Computed values

Within r²SCAN+rVV10, a Pd3S(001)/Al(111) stack is found to have a work of separation W_sep of 3.22 J m-2, a shortest film–substrate distance of 2.38 angstrom and a ΔΦ (Pd3S relative to Al) of 0.755 eV.
Within r²SCAN+rVV10, Fm-3m Ca(100) on P63/mmc Nb2AlC(0001) is found to have a work of separation W_sep of 2.10 J m-2, a shortest film–substrate distance of 3.11 angstrom and a ΔΦ (Ca relative to Nb2AlC) of -1.97 eV.
Within r²SCAN+rVV10, a PbZrO3(001)/Sr3As4(110) stack is found to have a work of separation W_sep of 1.07 J m-2, a shortest film–substrate distance of 2.47 angstrom and an interface dipole of -0.413 eV.
Within r²SCAN+rVV10, R-3 MgPSe3(0001) on P63/mmc MoTe2(0001), fit 2 is found to have a work of separation W_sep of 0.253 J m-2, a shortest film–substrate distance of 3.72 angstrom and an interface dipole of -0.0621 eV.
a V(110)/MnBi(10-10) stack was studied in r²SCAN+rVV10, where its work of separation W_sep equals 2.98 J m-2, its shortest film–substrate distance equals 2.64 angstrom and its ΔΦ (V relative to MnBi) equals 0.482 eV.
monolayer SnO on Pt3Sn(111) was studied in r²SCAN+rVV10 with HSE06 band edges (remark: this method failed a lab check: a barrier's change between two contacts, against spectra), where its electron injection barrier equals 1.52 eV and its hole injection barrier equals 2.47 eV.
Within r²SCAN+rVV10, a BiSe2(100)/SrZn2As2(10-11) stack is found to have a work of separation W_sep of 0.584 J m-2, a shortest film–substrate distance of 2.52 angstrom and an interface dipole of 0.785 eV.
Within r²SCAN+rVV10, a Ba2ZrO4(001)/tetragonal BaTiO3(100) stack is found to have a work of separation W_sep of 2.93 J m-2, a shortest film–substrate distance of 1.96 angstrom and an interface dipole of -3.40 eV.
a NdSe(100)/TiSe2(0001) stack, fit 2 was studied in r²SCAN+rVV10, where its work of separation W_sep equals 1.58 J m-2, its shortest film–substrate distance equals 2.86 angstrom and its ΔΦ (NdSe relative to TiSe2) equals -2.97 eV.
Li4Ta3NbO12 in R3, no. 146 was studied in DFT (r2SCAN), where its shear modulus equals 86 GPa and its Young's modulus equals 211 GPa.
BaSrTi2O6(100) [perovskite (110)]/AlP(110) was studied in r²SCAN+rVV10 with HSE06 band edges, where its valence band offset ΔEv (positive if lower in AlP) equals -2.71 eV and its conduction band offset ΔEc (positive if lower in AlP) equals -1.67 eV.
a Ti5Se4(100)/AlGaN2(010) [wurtzite (10-10)] stack was studied in r²SCAN+rVV10, where its shortest film–substrate distance equals 2.03 angstrom and its interface dipole equals -1.16 eV.
P-3m1 BaMg2Bi2(0001) on P42/mnm SnO2(101), fit 3 was studied in r²SCAN+rVV10, where its work of separation W_sep equals 1.73 J m-2, its shortest film–substrate distance equals 1.93 angstrom and its interface dipole equals -1.99 eV.
Nb5Te4 in I4/m was studied in DFT (r2SCAN), where its shear modulus equals 41 GPa and its Young's modulus equals 105 GPa.
Within r²SCAN+rVV10 with HSE06 band edges, monolayer antimonene on Td-WTe2 (remark: this method failed a lab check: a barrier's change between two contacts, against spectra) is found to have an electron injection barrier of 1.32 eV and a hole injection barrier of 0.152 eV.
Within r²SCAN+rVV10, P-3m1 MgBr2(0001) on Pm-3m SrTiO3(100) is found to have a work of separation W_sep of 0.276 J m-2, a shortest film–substrate distance of 3.12 angstrom and an interface dipole of -0.183 eV.